Calculations on CsRbBr2 (R-3m) with HSE06@PBE yield a computed smallest direct gap of 5.304 eV.
With MACE-MPA-0 (machine-learned potential), we obtain for Zn3STe2 (C222) (-2.4% biaxial strain in the (001) plane) a volume of 25.8 Å³ per atom.
Calculations on rock-salt TiN (Fm-3m) with r2SCAN+rVV10 yield a formation energy of -2.04 eV per atom. Experimentally, TiN (Fm-3m) has a formation enthalpy of -336 kJ/mol (NaCl type, 298 K).
With TPSS, we obtain for MnFePtNi (Pmmm) (+3% uniaxial strain along [100]) a computed band gap of 0.00 eV.
With DFT (PBEsol), we obtain for Ni₇IrGe₂Si₆ (Pm) a density of states within about 0.4 eV of the Fermi level of 0.300 states/eV per atom.
Calculations on Mg2PdAl (F-43m) with vdW-DF yield a volume of 17.7 Å³ per atom.
Calculations on MnNi (P4/mmm) (uniaxially strained by +1.5% along [001]) with DFT (PBE) (remark: doubtful) yield a density of states within about 0.4 eV of the Fermi level of 0.943 states/eV per atom.
With PW91, we obtain for Al₅CuNiPt₂ (P3m1) (at p = 1.5 GPa) a density of states within about 0.2 eV of the Fermi level of 0.492 states/eV per atom.
With PBE+D3(BJ), we obtain for In2SbBi (P4mm) (at 1.5 GPa) a computed band gap of 0.00 eV.
Calculations on Ge₂NF (Pmn2₁) with DFT-LDA (remark: doubtful; without LO-TO splitting) yield a highest zone-center phonon of 604 cm⁻¹.
Calculations on NbInC₂ (P6₃mc) with PET-OMAD-S (machine-learned potential) yield a shear modulus (Hill average) of 40.74 GPa, a Young's modulus (Hill average) of 111.6 GPa, an elastic constant C11 of 221.7 GPa, an elastic constant C12 of 139.6 GPa, an elastic constant C13 of 106.2 GPa and an elastic constant C33 of 169.4 GPa.
With r2SCAN meta-GGA, we obtain for a sheet of HfZrS4 (+6% biaxial strain in its plane) an energy relative to the unstrained cell of 77.33 meV/atom and a mean in-plane stress, positive in tension of 4.778 N/m.
Calculations on WOS (Cmmm) with DFT (PBEsol) yield a volume of 14.1 Å³ per atom.
With DFT (PBEsol), we obtain for ordered MgS₀.₂₅Se₀.₂₅Te₀.₅ (P4̄2m) (+1% biaxial strain parallel to (001), zero out-of-plane strain) (remark: without LO-TO splitting) a highest zone-center phonon of 303 cm⁻¹.
Calculations on diindium monoxide (Pn3̄m) with DFT (PBEsol) yield a density of states within about 0.2 eV of the Fermi level of 0.484 states/eV per atom.
With EAM (force field), we obtain for Ni₂PtCo (R3̄m) an elastic constant C44 of 54.87 GPa, a Poisson's ratio (Hill average) of 0.353, a longitudinal speed of sound in a polycrystal of 4.492 km/s, a transverse speed of sound in a polycrystal of 2.141 km/s and an elastic Debye temperature of 314.2 K.